formula & symmetry & system & theory & average volume per atom [Å³/atom] \\
\hline
In$_{2}$CS & I$\bar{4}$2d & - & HSE06 & 21 \\
HfAg$_{2}$SO$_{6}$ & R3 & - & PBEsol & 12 \\
ZnLiKO$_{2}$ & C2/m & - & PBEsol & 13 \\
Cu$_{7}$Ni$_{3}$ & C2/m & under biaxial strain of +3% in the (010) plane & PET-OMat-S (machine-learned potential) & 12 \\
Fe$_{5}$Mn$_{2}$Ti & I4/mmm & - & MACE-MPA-0 (machine-learned potential) & 12 \\
Ce$_{2}$AsCl$_{2}$I & P4mm & +2% uniaxial deformation along [001] & PET-OMat-S (machine-learned potential) & 27 \\
Rb$_{2}$TeCl$_{4}$Br$_{2}$ & I4/mmm & - & optB88-vdW & 32 \\
KYIn2I6 & R3 & - & HSE06 & 48 \\